ScIn (P4/mmm, no. 123), (101)-oriented surface / BEEF-vdW, on RPBE's structures / COOH adsorption energy (BEEF-vdW): -1.85 eV / BEEF-vdW adsorption energy of COOH relative to that of HCOO: 1.38 eV / HCOO adsorption energy (BEEF-vdW): -3.24 eV
HfTaN₂ (Pbcm, no. 57), dilute limit of F doping / r2SCAN / heat of solution of fluorine on the nitrogen sublattice: -1.21 eV / heat of solution of fluorine on the nitrogen sublattice at the solubility limit: 3.50 eV / relaxation volume of F on the N site: 3.6 Å^3
Ti₅GeSi₂ (I4/mcm, no. 140), (001)-oriented surface / r2SCAN / Ead of O using r²SCAN: -2.999 eV
ScZr₃N (Pm-3m, no. 221), Nᵢ / r2SCAN / N binding energy (one added atom): 3.74 eV / V(host + one N atom) − V(host): 2.4 Å^3 / net spin moment change of the simulation cell after inserting one nitrogen atom: 0.00 Bohr magnetons